{"formula": "(101̄0) Mg₃IrCu₂ surface", "sg": "#164", "case": "3.8 Å thick layer", "xc": "DFT (PBEsol)", "remark": "doubtful", "mean density of states in a window of roughly ±0.2 eV centred on E_F [states/eV per atom]": 0.334}